Simulation summary

compound; space group; theory; remark; net magnetic moment [μB/atom]
orthorhombic WMo2B3; #63; DFT-PBE; -; 0.00
monoclinic Na2C2O4; #14; DFT (r2SCAN); -; 0.00
monoclinic Cu2CdO4; #12; r²SCAN+rVV10; -; 0.00
tetragonal BaTcP; #129; DFT (r2SCAN); -; 0.18
tetragonal LiGaTe2; #92; r²SCAN+rVV10; -; 0.00
tetragonal LiAlSiS4; #82; DFT-PBE; -; 0.00
tetragonal CuP2O6; #98; DFT-PBE; -; 0.11
Ti4Ga; I4/m; DFT (r2SCAN); the magnetic order is undecided; 0.00